NbHf$_4$C$_4$ (space group I4/m, tetragonal), vanadium-for-niobium substitution, 1 in every 4 substituted / GGA-PBEsol / density of states within about 0.4 eV of the Fermi level 0.400 states/eV per atom / spin polarisation near the Fermi level 5.34 % / net spin moment of the cell 1.174 μB / largest spin moment on one atom 0.733 μB
Mo$_3$Ti$_2$ (space group R$\bar{3}$m, rhombohedral), vanadium-for-molybdenum substitution (8-fold site), 1 in every 21 substituted / HSE / density of states within about 0.4 eV of the Fermi level 0.763 states/eV per atom / spin polarisation near the Fermi level -1.94 % / largest spin moment on one atom 2.179 μB
MAX-phase GaTi$_2$C, point defect Tl$_{\mathrm{Ga}}$, 1 in every 8 substituted / HSE / density of states within about 0.4 eV of the Fermi level 0.259 states/eV per atom
SnAl$_5$Sr$_5$ (space group P$\bar{6}$m2, hexagonal), point defect Hg$_{\mathrm{Al}}$ (3-fold site), 1 in every 20 substituted / optB88-vdW / density of states within about 0.4 eV of the Fermi level 0.419 states/eV per atom
LiTcF6 (space group Fm-3m) / BLYP / density of states within about 0.4 eV of the Fermi level 0.994 states/eV per atom
Y2Cu3Al2 (space group C2/m) / DFT-LDA / density of states within about 0.4 eV of the Fermi level 0.595 states/eV per atom
hexagonal Sb$_2$Te (space group P$\bar{3}$m1, trigonal) / rVV10 / density of states within about 0.4 eV of the Fermi level 0.168 states/eV per atom
SnMg$_7$ (space group I4/mmm, tetragonal), point defect In$_{\mathrm{Sn}}$, 1 in every 9 substituted / TPSS / density of states within about 0.4 eV of the Fermi level 0.395 states/eV per atom